β-SiC, Zn-for-C substitution, charge state +1, 3 unpaired electrons, free-carrier scattering neglected
functional: PBEsol (partly with r²SCAN force constants) + T-matrix and Boltzmann transport
remark: the same calculation in r2SCAN missed its lab check on dopants that give free carriers; the defect's scattering is probably a little low; leaves out scattering by the defect's spin or reorientation; may not be converged in the phonon mesh; rough, as it's largely extrapolated to long waves; from a small supercell, whose images affect the defect strongly
κ<sub>L</sub> at 300 K with 1 × 10²¹ defects/cm³: 69.6 W/m-K